Computed values

Within DFT-PBEsol, Rh2 adsorbed on CH3-terminated α-cristobalite SiO2(101) (4.9 Si-CH3/nm²) (best structure from the search, no reaction with the substrate) (remark: the same calculation in r2SCAN+rVV10 missed its lab check; rests on an intact structure that is metastable against reacting with the surface) is found to have a formation energy per atom with respect to bulk metal of 3.94 eV and an Eb = (E_slab + n E_atom − E_cluster/slab)/n of 2.74 eV. a 6-atom Pd cluster on CH3-terminated Si(111), with one CH3 per top-layer Si atom (best structure from the search, no reaction with the substrate) was studied in DFT-PBEsol (remark: the same calculation in r2SCAN+rVV10 missed its lab check; may include a change of the surface itself; an atom lies within the surface; rests on an intact structure that is metastable against reacting with the surface), where its formation energy per atom with respect to bulk metal equals 1.80 eV, its Eb = (E_slab + n E_atom − E_cluster/slab)/n equals 2.64 eV and its energy cost of dividing into two surface-bound clusters with 3 and 3 atoms equals 2.72 eV. Within r2SCAN+rVV10, cluster of 4 Ni atoms on freestanding single-layer MoS2 with one S vacancy per 16 top-layer S sites (best structure from the search, no reaction with the substrate) (remark: this method missed its lab check) is found to have a formation energy per atom with respect to bulk metal of 1.15 eV and an Eb = (E_slab + n E_atom − E_cluster/slab)/n of 3.70 eV. a 6-atom Mo cluster on bare TiN(111), ending in Ti (lowest form found, unreacted with the surface) was studied in RPBE (remark: the same calculation in r2SCAN+rVV10 missed its lab check; a larger cell may hold a lower, longer shape; the slab's magnetism may be an artefact), where its formation energy per atom with respect to bulk metal equals 0.77 eV, its Eb = (E_slab + n E_atom − E_cluster/slab)/n equals 4.88 eV, its energy cost of dividing into two surface-bound clusters with 4 and 2 atoms equals 0.74 eV and its energy cost of dividing into two surface-bound clusters with 3 and 3 atoms equals 1.22 eV. Within r2SCAN+rVV10, the m-HfO2(-111)-supported Pd_4 cluster (bare support) (best structure from the search, no reaction with the substrate) (remark: this method missed its lab check; this method wrongly makes the bulk metal magnetic) is found to have a formation energy per atom with respect to bulk metal of 1.43 eV.